Simulation summary

[r2SCAN+D3(BJ)] monoclinic C4H9Cl2F3O3PTeSb [P21/c, monoclinic]: conduction-band effective mass = 1.34 m0
[PBEsol] orthorhombic AuLiSe [Cmcm, orthorhombic]: direction-averaged hole mass mh (harmonic mean) = 0.352 m0
[r²SCAN] TaSSe, sheet (remark: without LO-TO splitting): maximum zone-center phonon frequency (no LO-TO splitting) = 366 cm⁻¹
[PBEsol] trigonal Se2TeZn3 [P3m1, trigonal]: mean atomic volume = 24.2 Å³/atom